Calculated properties

[r2SCAN+rVV10] one Os adatom on a bare (010)-oriented NiSi surface (Pnma cell with its shortest axis along b) (remark: the thin slab distorts; the surface is metastable, as it has a lower form): d_min(adatom–Si) at the lowest-energy adsorption site = 2.29 Å, height above the topmost atom of the clean surface at the most stable adsorption site = 0.48 Å, Bader charge in the most favourable adsorption site = -1.42 e, adatom spin moment magnitude (Hirshfeld) at the preferred adsorption site = 0.00 μB
[r2SCAN+rVV10] isolated Fe_ad on H:Si(100)-(2×1) (one Si–H bond per dimer atom) (remark: the adatom is metastable, as it's lower once it enters or rearranges the surface; it lies within the top layers, so is no ordinary adatom): d_min(adatom–Si) at the lowest-energy adsorption site = 2.15 Å, height above the topmost atom of the clean surface at the most stable adsorption site = -1.69 Å, Bader charge in the most favourable adsorption site = -0.34 e, adatom spin moment magnitude (Hirshfeld) at the preferred adsorption site = 1.49 μB